Simulation summary

MEAM (force field) gives CrCo5 (space group Amm2) a Hill-averaged shear modulus G_H of 67.66 GPa, a Young's modulus E in the Hill approximation of 182.4 GPa, a relative energy E_rel (reference: Cmmm structure) of -16.08 meV atom⁻¹, a VRH Poisson's ratio of 0.348, an isotropic aggregate V_P of 5.799 km s⁻¹ and a polycrystalline transverse sound velocity of 2.799 km s⁻¹. TPSS predicts that Cd3SSe2 (space group P3m1) has an effective mass of electrons of 0.10 m_e. LDA predicts that Mg2ScAs2 (space group P-3m1) (ε_biax = -3% in the (10-10) plane) has an electronic DOS in a window of about ±0.2 eV centered on the Fermi energy of 0.451 states/eV per atom. PBEsol gives Co6PdRu (space group Pmm2) an electronic DOS in a window of about ±0.2 eV centered on the Fermi energy of 1.124 states/eV per atom, a spin polarization near the Fermi level of -21.61 % and a largest on-site spin moment of 1.657 μB.